Computed values

crystal & system & functional & remark & result \\
\hline
cubic BAs & B-site Ni, charge state -1, 2 unpaired electrons, free-carrier scattering neglected, defect concentration 1 × 10²⁰ cm⁻³, T = 300 K, RTA & PBEsol (partly with r2SCAN force constants) + T-matrix and Boltzmann transport & the same calculation in r2SCAN missed its lab check on dopants that give free carriers; leaves out scattering by the defect's spin or reorientation; from a small supercell, whose images affect the defect strongly; sensitive to a small gap between the defect's levels & frequency below which phonons contribute 50% of κ$_L$ 5.1 THz; MFP below which phonons contribute 50% of the lattice thermal conductivity 92 nm \\
amorphous SiO$_2$ surface with OH at an areal density of 4.1 nm⁻² & F atom (in CF2; bonded to C; one of 2 alike) of reacted CF2 (inserted into a surface Si-O bond), adsorbed at a surface density of 0.69 × 10¹⁴ per cm² & r2SCAN on r2SCAN+rVV10 geometries & one small patch, and a learned potential made the glass; the surface is metastable, as it has a lower form; other products may be lower & Bader charge on F in the ground state -0.66 e; net Bader charge of the core-ionized fluorine atom, core-hole charge included 0.06 e; Bader electrons gained by the adsorbate upon core-hole creation (overestimates the charge transfer) 0.26; range of initial-state F 1s core-level shifts among like atoms (max − min) 0.08 eV \\